cubic Au1 Ba2 Sr6 (1 1 1) (space group Fm-3m, no. 225), 21.1 Å film by r²SCAN+SOC → surface energy σ 0.33 J/m²
CsCl-type KF (1 1 0), 11.2 Å film by PET-MAD-S 1.6 (machine-learned potential) → surface energy σ 0.39 J/m²